Computed values

r²SCAN+SOC run on tetragonal PbGe₇ (P4̄m2) finished: D(E) averaged from about 0.2 eV below to about 0.2 eV above E_F = 0.047 states/eV per atom
HSE run on monoclinic Mg₄Pt₃AuGa₂ (C2), +1% equibiaxial strain in (001) finished: D(E) averaged from about 0.2 eV below to about 0.2 eV above E_F = 0.263 states/eV per atom, total energy per atom referenced to zero strain = 1.677 meV atom⁻¹, direction-averaged in-plane stress σ_ip (positive for tension) = 1.579 GPa
rMS-RPBEl run on cubic CdRhNiHg (F4̄3m), in the CdRhNiIn lattice finished: D(E) averaged from about 0.2 eV below to about 0.2 eV above E_F = 0.369 states/eV per atom, average electron speed at the Fermi level = 5.088 10⁵ m/s, maximum spin magnetic moment on a single atom = 0.000 Bohr magnetons
HSE run on tetragonal Zr₂CuH₂ (I4/mmm), in the Zr₂PdH₂ lattice finished: D(E) averaged from about 0.2 eV below to about 0.2 eV above E_F = 0.482 states/eV per atom
PBEsol+SOC run on cubic Ir₃Co (Pm3̄m), in the Ir₃Rh lattice finished: D(E) averaged from about 0.2 eV below to about 0.2 eV above E_F = 1.509 states/eV per atom, maximum spin magnetic moment on a single atom = 0.009 Bohr magnetons
r²SCAN run on tetragonal MgCu₃ (I4/mmm) finished: D(E) averaged from about 0.2 eV below to about 0.2 eV above E_F = 0.287 states/eV per atom, average electron speed at the Fermi level = 11.16 10⁵ m/s, Drude ħω_p (rms average over x, y and z) = 8.643 eV, ab-plane unscreened plasma frequency = 8.514 eV, bare c-axis plasma frequency ω_p,c = 8.897 eV, product of resistivity and electron mean free path, averaged over directions = 7.461 10⁻¹⁶ Ω m²
HSE run on tetragonal CaCo₂SiPb (I4mm) finished: D(E) averaged from about 0.2 eV below to about 0.2 eV above E_F = 0.222 states/eV per atom
BEEF-vdW run on A15 Mo₃Ir finished: D(E) averaged from about 0.2 eV below to about 0.2 eV above E_F = 1.269 states/eV per atom